Formula	System	Functional	Remark	Initial-state chemical shift of the O 1s binding energy from its mean in the defect-free film [eV]	Change in the atom's initial-state O 1s binding energy on introducing the defect [eV]
amorphous Ga-Zn-O with Ga:Zn = 2:1	O atom (bonded to 2 Ga and 1 Zn; to 2 Ga and 2 Zn without the defect; 2.86 Å from the defect) at interstitial H (charge +1; as a hydroxyl; nearest metals Zn at 2.4 Å, Ga at 2.4 Å, Ga at 2.5 Å, Zn at 2.6 Å and Ga at 2.7 Å)	r²SCAN	not checked against measurements; a learned potential made the glass; without the cell's charged background, about 0.2 eV higher per unit of positive charge; with the core hole its sign may differ	0.04	0.08
amorphous In-Ga-Zn oxide (In:Ga:Zn = 4:1:1)	O atom (bonded to 2 In and 1 Ga; 2.38 Å from the defect) at interstitial H (charge -1; as a hydroxyl; nearest metals In at 2.6 Å, In at 2.7 Å, In at 2.7 Å, In at 2.7 Å and In at 2.7 Å)	r²SCAN	not checked against measurements; a learned potential made the glass; the structure isn't a minimum in HSE06; it may ionize in a larger cell; metals trap two of the electrons, and in HSE06 such forms are almost never as stable as charge +1; without the cell's charged background, about 0.2 eV higher per unit of positive charge; with the core hole its sign may differ	0.29	-0.06
amorphous multicomponent oxide with In, Ga and Zn cations in a mole ratio of 3:2:1	O atom (bonded to 2 In and 1 Zn; 3.47 Å from the defect) at interstitial H (charge -1; as a hydroxyl; nearest metals Ga at 2.3 Å, In at 2.3 Å, In at 2.6 Å, In at 2.9 Å and Ga at 2.9 Å)	r²SCAN	not checked against measurements; a learned potential made the glass; it may ionize in a larger cell; metals trap two of the electrons, and in HSE06 such forms are almost never as stable as charge +1; without the cell's charged background, about 0.2 eV higher per unit of positive charge; with the core hole its sign may differ	-0.27	-0.01
amorphous In-Zn-O with In:Zn = 5:1	O atom (bonded to 4 In; 3.42 Å from the defect) at an O vacancy with one H 3.7 Å away (charge -1; as H on metal; the missing O was bonded to 3 In; the metals nearest to the vacant site are In at 1.9 Å, In at 2.0 Å, In at 2.4 Å, In at 2.7 Å and Zn at 4.0 Å)	r²SCAN	not checked against measurements; a learned potential made the glass; the structure isn't a minimum in HSE06; it may ionize in a larger cell; metals trap two of the electrons, and in HSE06 such forms are almost never as stable as charge +1; without the cell's charged background, about 0.2 eV higher per unit of positive charge; with the core hole its sign may differ	0.30	-0.15
amorphous In-Ga-O with In:Ga = 3:1	O atom (bonded to 3 In and 1 Ga; 3.42 Å from the defect) at an O vacancy (charge 0; the missing O was bonded to 4 In; nearest metals In at 1.8 Å, In at 2.0 Å, In at 2.4 Å, In at 2.6 Å and In at 3.3 Å)	r²SCAN	not checked against measurements; a learned potential made the glass; it may ionize in a larger cell; with the core hole its sign may differ	0.50	-0.10
amorphous multicomponent oxide with In, Ga and Zn cations in a mole ratio of 2:1:3	O atom (bonded to 2 In and 1 Zn; to 2 In and 2 Zn without the defect; 1.66 Å from the defect) at an O vacancy (charge +2; the missing O was bonded to 3 In and 1 Zn; nearest metals In at 2.2 Å, Zn at 2.4 Å, In at 2.4 Å, In at 2.5 Å and Zn at 2.8 Å)	r²SCAN	not checked against measurements; a learned potential made the glass; without the cell's charged background, about 0.2 eV higher per unit of positive charge; with the core hole its sign may differ	0.26	0.25
amorphous In-Ga-O with In:Ga = 2:1	O atom (bonded to 3 In; 3.21 Å from the defect) at an O vacancy holding one H (charge -1; as H on metal; the missing O was bonded to 2 In and 1 Ga; nearest metals In at 1.9 Å, In at 2.0 Å, Ga at 2.8 Å, In at 3.4 Å and In at 3.4 Å)	r²SCAN	not checked against measurements; a learned potential made the glass; it may ionize in a larger cell; metals trap two of the electrons, and in HSE06 such forms are almost never as stable as charge +1; includes a lasting rearrangement of the glass; without the cell's charged background, about 0.2 eV higher per unit of positive charge; with the core hole its sign may differ	-0.56	-0.29
amorphous In-Ga-Zn oxide (In:Ga:Zn = 10:1:1)	O atom (bonded to 2 In, 1 Ga and 1 Zn; to 3 In and 1 Ga without the defect; 3.86 Å from the defect) at interstitial H (charge -1; as a hydroxyl; nearest metals Zn at 2.5 Å, In at 2.6 Å, In at 2.8 Å, In at 2.9 Å and In at 3.3 Å)	r²SCAN	not checked against measurements; a learned potential made the glass; it may ionize in a larger cell; metals trap two of the electrons, and in HSE06 such forms are almost never as stable as charge +1; without the cell's charged background, about 0.2 eV higher per unit of positive charge; with the core hole its sign may differ	0.19	-0.03
amorphous multicomponent oxide with In, Ga and Zn cations in a mole ratio of 1:2:1	O atom (bonded to 1 In, 1 Ga and 2 Zn; 3.78 Å from the defect) at an O vacancy with one H 3.3 Å away (charge -1; as H on metal; the missing O was bonded to 2 Ga and 1 Zn; the metals nearest to the vacant site are In at 1.5 Å, Ga at 1.8 Å, Zn at 2.1 Å, In at 3.2 Å and Ga at 3.3 Å)	r²SCAN	not checked against measurements; a learned potential made the glass; metals trap two of the electrons, and in HSE06 such forms are almost never as stable as charge +1; without the cell's charged background, about 0.2 eV higher per unit of positive charge; with the core hole its sign may differ	-0.16	-0.04
amorphous multicomponent oxide with In, Ga and Zn cations in a mole ratio of 3:1:1	O atom (neighbours Ga at 1.85 Å (which has 4 O), In at 2.11 Å (6 O), In at 2.19 Å (4 O); 2.78 Å from the defect) at interstitial H (charge -1; as H on metal; nearest metals In at 1.8 Å, In at 1.9 Å, In at 3.1 Å, In at 3.3 Å and Ga at 3.4 Å)	r²SCAN	not checked against measurements; a learned potential made the glass; usually not the lowest form at this charge; without the cell's charged background, about 0.2 eV higher per unit of positive charge; with the core hole its sign may differ	-0.28	-0.50
amorphous In-Ga-O with In:Ga = 1:5	O atom (bonded to 3 Ga; 2.53 Å from the defect) at an O vacancy holding two H (charge 0; as two H on metals; the missing O was bonded to 3 Ga; nearest metals Ga at 1.9 Å, Ga at 1.9 Å, Ga at 2.1 Å, Ga at 3.1 Å and Ga at 3.6 Å)	r²SCAN	not checked against measurements; a learned potential made the glass; with the core hole its sign may differ	0.16	-0.06
amorphous Ga-Zn-O with Ga:Zn = 1:5	O atom (bonded to 4 Zn; 2.95 Å from the defect) at an O vacancy (charge +2; the missing O was bonded to 4 Zn; nearest metals Zn at 2.0 Å, Zn at 2.2 Å, Zn at 2.6 Å, Zn at 2.9 Å and Zn at 3.3 Å)	r²SCAN	not checked against measurements; a learned potential made the glass; without the cell's charged background, about 0.2 eV higher per unit of positive charge; with the core hole its sign may differ	0.55	0.52
amorphous In-Ga-Zn oxide (In:Ga:Zn = 1:1:4)	O atom (bonded to 2 In and 2 Zn; 3.54 Å from the defect) at an O vacancy (charge 0; the missing O was bonded to 1 In and 3 Zn; nearest metals Zn at 1.5 Å, Zn at 1.6 Å, Zn at 1.6 Å, In at 2.4 Å and Zn at 3.6 Å)	r²SCAN	not checked against measurements; a learned potential made the glass; with the core hole its sign may differ	0.64	-0.16
amorphous Ga-Zn oxide (Ga:Zn = 1:2)	O atom (bonded to 1 Ga and 3 Zn; 3.43 Å from the defect) at interstitial H (charge +1; as a hydroxyl; nearest metals Zn at 2.3 Å, Zn at 2.5 Å, Ga at 2.6 Å, Zn at 2.8 Å and Zn at 2.9 Å)	r²SCAN	not checked against measurements; a learned potential made the glass; without the cell's charged background, about 0.2 eV higher per unit of positive charge; with the core hole its sign may differ	0.34	0.09
amorphous In-Ga-O with In:Ga = 1:2	O atom (bonded to 3 In and 1 Ga; 3.81 Å from the defect) at interstitial H (charge +1; as a hydroxyl; nearest metals Ga at 2.3 Å, In at 2.4 Å, In at 2.6 Å, Ga at 2.7 Å and In at 2.9 Å)	r²SCAN	not checked against measurements; a learned potential made the glass; without the cell's charged background, about 0.2 eV higher per unit of positive charge; with the core hole its sign may differ	0.19	0.14
amorphous-phase In2O3	O atom (bonded to 4 In; 3.93 Å from the defect) at interstitial H (charge -1; as a hydroxyl; nearest metals In at 2.5 Å, In at 2.6 Å, In at 2.7 Å, In at 2.8 Å and In at 2.9 Å)	r²SCAN	not checked against measurements; a learned potential made the glass; it may ionize in a larger cell; metals trap two of the electrons, and in HSE06 such forms are almost never as stable as charge +1; includes a lasting rearrangement of the glass; without the cell's charged background, about 0.2 eV higher per unit of positive charge; with the core hole its sign may differ	0.13	0.19
amorphous In-Zn oxide (In:Zn = 2:1)	O atom (bonded to 3 In and 1 Zn; 3.20 Å from the defect) at an O vacancy holding two H (charge 0; as two H on metals; the missing O was bonded to 4 In; nearest metals In at 1.7 Å, In at 2.4 Å, In at 2.4 Å, In at 2.8 Å and Zn at 3.7 Å)	r²SCAN	not checked against measurements; a learned potential made the glass; includes a lasting rearrangement of the glass; with the core hole its sign may differ	-0.14	0.09
amorphous Ga-Zn-O with Ga:Zn = 1:1	O atom (bonded to 1 Ga and 2 Zn; 3.56 Å from the defect) at interstitial H (charge +1; as a hydroxyl; nearest metals Zn at 2.4 Å, Zn at 2.5 Å, Zn at 2.5 Å, Ga at 3.0 Å and Zn at 3.0 Å)	r²SCAN	not checked against measurements; a learned potential made the glass; without the cell's charged background, about 0.2 eV higher per unit of positive charge; with the core hole its sign may differ	-0.74	0.01
amorphous multicomponent oxide with In, Ga and Zn cations in a mole ratio of 1:3:2	O atom (bonded to 2 Ga and 1 Zn; 2.99 Å from the defect) at interstitial H (charge +1; as a hydroxyl; nearest metals Zn at 2.4 Å, In at 2.5 Å, Zn at 2.6 Å, Ga at 2.8 Å and Zn at 3.5 Å)	r²SCAN	not checked against measurements; a learned potential made the glass; without the cell's charged background, about 0.2 eV higher per unit of positive charge; with the core hole its sign may differ	0.27	0.09
amorphous-phase Ga2O3	O atom (bonded to 3 Ga; 2.64 Å from the defect) at an O vacancy (charge +2; the missing O was bonded to 3 Ga; nearest metals Ga at 1.6 Å, Ga at 2.5 Å, Ga at 2.7 Å, Ga at 3.2 Å and Ga at 3.3 Å)	r²SCAN	not checked against measurements; a learned potential made the glass; without the cell's charged background, about 0.2 eV higher per unit of positive charge; with the core hole its sign may differ	0.51	0.79
melt-quenched amorphous InGaZnO4 (quench rate 3 K/ps)	O atom (bonded to 1 In, 1 Ga and 1 Zn; 2.51 Å from the defect) at an O vacancy holding two H (charge +2; as one H on metal and a hydroxyl; the missing O was bonded to 2 In and 2 Zn; nearest metals In at 2.1 Å, In at 2.1 Å, Zn at 2.2 Å, Zn at 2.5 Å and Ga at 3.4 Å)	r²SCAN	not checked against measurements; a learned potential made the glass; without the cell's charged background, about 0.2 eV higher per unit of positive charge; with the core hole its sign may differ	-0.05	0.24
amorphous In-Zn-O with In:Zn = 1:3	O atom (bonded to 1 In and 3 Zn; 3.16 Å from the defect) at an O vacancy holding two H (charge 0; as two H on metals; the missing O was bonded to 4 Zn; nearest metals Zn at 1.7 Å, Zn at 2.0 Å, Zn at 2.5 Å, Zn at 3.1 Å and Zn at 3.4 Å)	r²SCAN	not checked against measurements; a learned potential made the glass; includes a lasting rearrangement of the glass; with the core hole its sign may differ	0.34	0.06
amorphous In-Ga-O with In:Ga = 1:1	O atom (bonded to 1 In and 2 Ga; 2.99 Å from the defect) at interstitial H (charge -1; as H on metal; nearest metals Ga at 1.5 Å, Ga at 2.6 Å, Ga at 2.9 Å, In at 2.9 Å and Ga at 3.0 Å)	r²SCAN	not checked against measurements; a learned potential made the glass; usually not the lowest form at this charge; includes a lasting rearrangement of the glass; without the cell's charged background, about 0.2 eV higher per unit of positive charge; with the core hole its sign may differ	0.21	0.05
amorphous Ga-Zn oxide (Ga:Zn = 5:1)	O atom (bonded to 3 Ga; 2.72 Å from the defect) at an O vacancy holding one H (charge +1; as H on metal; the missing O was bonded to 3 Ga; nearest metals Ga at 1.7 Å, Ga at 2.7 Å, Ga at 2.8 Å, Ga at 3.1 Å and Ga at 3.4 Å)	r²SCAN	not checked against measurements; a learned potential made the glass; without the cell's charged background, about 0.2 eV higher per unit of positive charge; with the core hole its sign may differ	-0.12	0.04